DFT results

HSE06 on r2SCAN geometries gives an O atom (bonded to 2 In, 1 Ga and 1 Zn; 3.45 Å from the defect) at interstitial H (charge -1; as H on metal; nearest metals Zn at 1.7 Å, Zn at 1.8 Å, In at 3.1 Å, In at 3.4 Å and Zn at 3.7 Å) in low-density amorphous structure of InGaZnO$_4$ at 5.24 grams per cubic centimetre (remark: such values missed their lab check; a learned potential made the glass; the structure isn't a minimum in HSE06; usually not the lowest form at this charge; includes a lasting rearrangement of the glass) a nuclear quadrupole coupling constant C_Q of ¹⁷O of -2.89 MHz.

GGA-PBEsol gives a single Mo adatom on one layer of pseudomorphic Mo on Ru(0001) (remark: not checked against measurements; the added element's arrangement is assumed) a hopping barrier along the easiest diffusion direction of 0.338 eV.

r2SCAN+rVV10 gives the reaction HfCl4 → HfCl3* + Cl* at a full inhibitor layer of trichloro(propyl)silane (bound by Si(nPr)Cl3 → SiC3H7Cl2* + Cl*; 2.0 per nm²), less one molecule per cell, on bare Cu(111) (1.48 nm² cell) (remark: not checked against measurements) a transition-state energy relative to the separated reactants of -1.19 eV, an activation energy E$_a$ referenced to the adsorbed state of 0.33 eV, an E$_{TS}$(inhibited) − E$_{TS}$(uninhibited), each at its best site of -0.08 eV and an E(adsorbed products) − E(separated reactants) of -1.44 eV.

LAK predicts that SrPd$_4$B in Pnma (r²SCAN meta-GGA geometry, axes labelled c, a, b from longest to shortest) has a ρ₀λ product along a (constant mean free path approximation) of 16.0 ×10⁻¹⁶ Ω m², a (ρ₀λ)_b, constant mean free path of 28.0 ×10⁻¹⁶ Ω m², a ρλ along the c axis at constant λ of 42.6 ×10⁻¹⁶ Ω m² and a resistivity-mean free path product ρλ in the constant-λ approximation (from the orientationally averaged conductivity) of 24.6 ×10⁻¹⁶ Ω m².

ωB97M-V//r2SCAN+rVV10 gives the etch step (*O)3Si(OH) + HF(g) → (*O)3SiF + H2O(g) (HF replacing OH, with a neighbouring group of the surface as the proton's relay) on amorphous SiO$_2$ with an OH coverage of 4.1 nm⁻² (initial d(Si–O) = 1.59, 1.61, 1.64, 1.65 Å at one Si site, 1.45 nm² supercell) (remark: not checked against measurements; one patch of a glass that a learned potential made; one site of one small amorphous model; the surface is metastable, as it has a lower form) an adsorption energy of the reactant in the initial state, negative when bound of -0.70 eV, a reaction energy from the separated reactants to the separated products of -0.33 eV, an E(adsorbed products) − E(separated reactants) of -0.38 eV and an energy to desorb the gaseous product of 0.05 eV.

detailed balance with unit sticking on RPBE//rev-vdW-DF2 gives adsorbed SiF$_2$I$_2$ on Si-terminated Mo$_3$Si(110) (remark: the same calculation in rev-vdW-DF2 missed its lab check on binding energies; some starts fell apart, so it may be short-lived) a base-10 logarithm of the desorption rate constant in s⁻¹ at 200 °C of 12.2, a base-10 logarithm of the desorption rate constant in s⁻¹ at 300 °C of 13.0 and a base-10 logarithm of the desorption rate constant in s⁻¹ at 400 °C of 13.5.

r2SCAN+rVV10//rev-vdW-DF2 gives an adlayer of acac on Si-terminated CoSi2(111) (1.12 nm² cell, acac: acetylacetonate) (remark: not checked against measurements; the surface itself rearranges) a Ē_f per adsorbate (θ = 3.6 nm⁻², zero of energy: CH$_4$(g), H$_2$O(g), H$_2$(g)) of 5.12 eV.

ωB97M-V//ωB97X-D3(BJ) gives the reactant complex of the gas-phase oxidative addition CoCp(CO) + CH3OH → CoH(CH3O)Cp(CO) (on the triplet surface) (remark: not checked against measurements) a ΔH(298 K) relative to separated reactants of -39.1 kJ mol⁻¹.

rev-vdW-DF2 with HSE06 band edges predicts that the Ru$_\text{Hf}$ defect in baddeleyite-type hafnium dioxide (each chemical potential set to the energy per atom of the pure element) (remark: not checked against measurements) has an E$_{form}$ (E$_F$ at midgap) of 9.21 eV and a ground-state defect charge for E$_F$ − E$_V$ = E$_g$/2 of -1 e.

DD-r2SCAN gives the Sb$_\text{Al}$ defect in α-aluminium oxide (N↑ − N↓ equivalent to 1 μB at q = +1 and 0 μB at q = 0) (remark: one charge is never the lowest (negative U); such values missed their lab check) a 0 K emission peak width (FWHM) for capture of a CBM electron by the +1 charge state of 0.80 eV and an emission linewidth at 0 K for hole capture by the 0 charge state of 0.72 eV.

r2SCAN on r2SCAN+rVV10 geometries predicts that one HF molecule in amorphous SiO$_2$ containing one OH for every six silicon atoms (simulated as Si$_{36}$O$_{75}$H$_6$) (remark: not checked against measurements; the glass is a bond-switching model; in some cells a lower path may be missing) has a median permeation barrier over 5 cells (highest point on the lowest-barrier path through the glass, relative to the free gas) of 0.10 eV and a median diffusion activation energy E$_D$ (5 cells, maximum along the most favourable pathway through the glass, measured from the most stable site) of 0.63 eV.

one-shot HSE06 on r2SCAN+rVV10 orbitals and geometries gives a freestanding (100)-oriented rutile SnO$_2$ (P42/mnm) film 6 cation layers thick (bare slab, in-plane cell relaxed, areas from the unrelaxed cell) (remark: not checked against measurements; a one-shot gap may be too wide; the k-mesh can miss a band edge) a bulk-referenced electron affinity (average of the two surfaces) of 6.49 eV.

transition-state theory on rev-vdW-DF2//r2SCAN+rVV10 predicts that the reaction GaCH3(g) + H* → GaH(CH3)* (insertion in a surface bond) at a surface Si atom on hydrogen-terminated Si(001)-2×1 surface (2.36 nm² surface cell) (remark: not checked against measurements) has a log10 of the reaction rate per free site (s⁻¹) from the gas phase at 1 Torr and 400 °C of 0.2, a log10 of the reaction rate per free site (s⁻¹) from the gas phase at 1 Torr and 600 °C of 0.8, a log10 of the reaction rate per free site (s⁻¹) from the gas phase at 1 Torr and 800 °C of 1.1, a log10 of the reaction rate per free site (s⁻¹) from the gas phase at 1 Torr and 1000 °C of 1.4, a log10(k/s⁻¹) from the adsorbed state at 400 °C of 5.9 and a log10(k/s⁻¹) from the adsorbed state at 600 °C of 7.2.

harmonic transition-state theory on r2SCAN+rVV10//rev-vdW-DF2 predicts that the reaction Mo(N(CH3)2)2(NH)* → Mo(N(CH3)2)2* + NH* on Mo/N-terminated β-Mo2N(001) (remark: the same calculation in rev-vdW-DF2 missed its lab check on barriers) has a log10 of the forward rate constant in s⁻¹ at 200 °C of -0.4, a log10 of the forward rate constant in s⁻¹ at 300 °C of 2.1, a log10 of the forward rate constant in s⁻¹ at 400 °C of 3.8 and a log₁₀(k_−1/s⁻¹), reverse step, per site with θ = 1 for each reacting adsorbate, T = 300 °C of 1.5.

RPBE predicts that Ni substituting for Si at the coincidence interface of Si-terminated NiSi2(111) with Ta-terminated WC-type TaN(0001) (one antisite atom per 0.88 nm², matched at 7:12 surface cells, rotated by 10.9°, TaN strained by -1% and -1%) (remark: not checked against measurements; an idealized interface, with no sites tried inside the TaN) has a solute segregation energy to the energetically preferred site from a substitutional site in bulk NiSi$_2$ (negative if bound) of 0.03 eV.

r2SCAN on HSE06 geometries gives Mg on In's site in bixbyite In2O3 in Ia-3 (charge +1, spin 1, on the In site with 6 O at a mean 2.19 Å, about C1 symmetry, nucleus: O with 1 Mg at 2.20 Å and 2 In at 2.20 to 2.30 Å, with the most spin) (remark: a lower, rearranged state exists; in a test radical the isotropic part was over 25% off the all-electron value) a ¹⁷O hyperfine coupling (A$_{xx}$ + A$_{yy}$ + A$_{zz}$)/3 of -40.2 MHz and an anisotropic ¹⁷O hyperfine coupling constant b (A∥ = a + 2b) of -51.0 MHz.

PBEsol (partly with r2SCAN force constants) + T-matrix and Boltzmann transport predicts that the O$_\text{P}$ defect in cubic indium(III) phosphide in F$\bar{4}$3m ([defect] = 1×10²⁰ cm⁻³, q = +1, ignoring scattering from mobile carriers) (remark: the same calculation in r2SCAN missed its lab check on dopants that give free carriers; the change in the bonds probably reaches beyond the atoms calculated) has a κ$_L$ (300 K, defect mass perturbation only) of 49.2 W/(m K).

HSE06-D3(BJ)//r2SCAN+rVV10 predicts that the reaction N-H* + HfCp2Cl2 → N-Hf(C5H5)2Cl* + HCl (HfCp2Cl2 = dichlorobis(cyclopentadienyl)hafnium) on AlN(0001), with NH2 on three in four of the top Al atoms and NH3 on the rest (1.00 nm² cell) (remark: r2SCAN+rVV10 missed its lab check on barriers; a higher saddle may lie on the way; the polar slab has an unscreened field) has an activation energy E$_a$ referenced to the adsorbed state of 1.83 eV and a transition-state energy relative to the separated reactants of 1.02 eV.

PBEsol (partly with r2SCAN force constants) + T-matrix and Boltzmann transport gives interstitial F in 3C-SiC in F-43m (charge -1, no free-carrier scattering, 1e20 defects/cm³) (remark: the same calculation in r2SCAN missed its lab check on dopants that give free carriers; the defect's scattering is probably a little low; may not be converged in the phonon mesh) a lattice thermal conductivity κ$_L$ at 300 K with the defect modeled as a massless force-constant perturbation of 343 W/(m K).

ωB97X-D3(BJ) gives gaseous WOI⁺ (triplet, cation of: iodooxotungsten) an E$_{ZPE}$ of 0.099 eV.

scalar-relativistic CCSD(T) predicts that an isolated pair of neutral Zn and Hf atoms (lowest electronic state found, head-on collision, by centre-of-mass energy) (remark: not checked against measurements; lacks spin-orbit coupling, which matters here; less sure, as one determinant describes the pair poorly) has an internuclear separation at closest approach for E = 1 eV of 2.192 Å, an internuclear separation at closest approach for E = 3 eV of 1.972 Å and an internuclear separation at closest approach for E = 10 eV of 1.667 Å.

scalar-relativistic MP2 predicts that an isolated neutral Mn–Hf atom pair (lowest electronic state found, head-on collision, vs. center-of-mass energy) (remark: not checked against measurements; lacks spin-orbit coupling, which matters here; less sure, as one determinant describes the pair poorly; far from CCSD(T), as second order isn't enough) has an internuclear separation at closest approach for E = 3 eV of 1.441 Å, an internuclear separation at closest approach for E = 10 eV of 1.359 Å and an internuclear separation at closest approach for E = 30 eV of 1.225 Å.

PBE0-D3(BJ)//ωB97X-D3(BJ) gives the gas-phase dissociative ionization e⁻ + CH2FCH=CH2 → allyl + F⁺ + 2 e⁻ (parent molecule: 3-fluoropropene, allyl: allyl radical) a minimum energy thermochemically required for the reaction at 0 K of 21.43 eV.

RPBE//rev-vdW-DF2 gives Ti(N(CH3)2)Cl adsorbed on Al-terminated Al3Ti(110) (remark: the same calculation in rev-vdW-DF2 missed its lab check; the program warned about an electronic state) a reaction energy of formation from solid titanium and the gases CH$_4$, NH$_3$, HCl and H$_2$ of 0.02 eV.

CCSD(T)//ωB97X-D3(BJ) gives the gas-phase dissociation HfCl(NMe2) → Hf(NMe2) + Cl (remark: not checked against measurements; the spin-orbit correction may lower a closed shell slightly too much) a BDE at 0 K of 5.27 eV.

B3LYP-D4/C-PCM predicts that the second transition state in the aqueous cleavage of the Si-O bond of SiF3-OSi(NH2)3 (a cluster model of silicon oxynitride) by HF (3 further explicit waters, etchant at 1 mol/L, associative path; at this point: 2 H transfers) has a length of the Si–O bond to the leaving group of 1.649 Å and an absolute value of the imaginary frequency of 489 cm⁻¹.

r2SCAN+rVV10 predicts that a single layer of Ga$_2$S$_3$ adopting an α-In$_2$Se$_3$-type lattice (at -4% biaxial strain, uniform polarization reversal at fixed lattice, starting with the fourfold metal below and sixfold above, s is the path length over all atoms) (remark: not checked against measurements) has an energy relative to the start at s = 0.29 Å of 6.8 meV per 5-atom cell, an energy relative to the start at s = 0.59 Å of 24.4 meV per 5-atom cell, an energy relative to the start at s = 0.9 Å of 48.2 meV per 5-atom cell, an energy relative to the start at s = 1.22 Å of 72.4 meV per 5-atom cell, an energy relative to the start at s = 1.55 Å of 91.0 meV per 5-atom cell and an energy relative to the start at s = 1.85 Å of 106.8 meV per 5-atom cell.

GGA-PBEsol predicts that wurtzite Al$_{0.67}$Sc$_{0.33}$N with 8.33% Ga on the cation sublattice ((0001) film, ε$_{xx}$ = ε$_{yy}$ = +3%, single SQS cell (Al$_{28}$Sc$_{16}$Ga$_4$N$_{48}$), lowest unconstrained switching pathway found, 48 f.u. switched) (remark: not checked against measurements) has a polarization switching barrier of 39.6 meV per formula unit.

r2SCAN+rVV10 predicts that In substituting for Si in free-standing monolayer MoSi$_2$N$_4$ (remark: a carrier spreads over the cell; such values missed their lab check) has an E(0/−1) - E$_{VBM}$ of 0.40 eV, an E$_{CBM}$ - E(0/−1) of 1.50 eV and a (0/-1) charge transition level relative to the vacuum level of -5.07 eV.

r2SCAN+rVV10 predicts that a surface Ti atom (bonded to 5 N, and to Cl of the adsorbate; level with the adsorbate-free surface's top heavy atom; one of 4 alike) beside intact adsorbed TaCl5 on pristine TiN(100) (coverage 0.86 × 10¹⁴ cm⁻²) has a length of the shortest titanium–nitrogen bond of 2.10 Å, a longest Ti–N bond of 2.17 Å and a Ti–Cl bond length to the adsorbate of 2.46 Å.

r2SCAN+rVV10 predicts that lanthanum- and scandium-doped Pca2_1 HfO$_2$ with the two dopants on 3.12% and 3.12% of the cation sites respectively and 1.56% of the O sites vacant for charge compensation (fully relaxed, single Hf$_{30}$LaScO$_{63}$ SQS) has a unit-cell volume per cation site of 33.35 Å^3 and an avg. polar displacement of anions vs. ideal fluorite lattice sites of 0.281 Å.

r2SCAN+rVV10 with HSE06 band edges + a polaron self-interaction correction gives the Ga$_\text{B}$ defect in h-boron nitride in P6$_3$/mmc (remark: may be too deep; the host's gap may be too narrow) an E(+1/0) - E$_{VBM}$ of 0.58 eV and an E$_{CBM}$ - E(+1/0) of 4.93 eV.